4H-SiC (P63mc), C on Si's site next to S on C's site, 4H polytype, charge 0, Cs symmetry by r2SCAN → mean distance from C to 3 C neighbours (for the defect's C) 1.623 Å, net spin moment 0 μB
diamond (carbon), carbon–carbon defect pair (Cᵢ–Cᵢ), C2h center carrying a charge of +1 by PBEsol at r2SCAN's lattice (remark: the defect has a further local mode, which wasn't calculated) → mean distance from C to 3 C neighbours (for the other of the defect's two C) 1.339 Å, mean distance from C to 3 C neighbours (for one of the defect's two C) 1.339 Å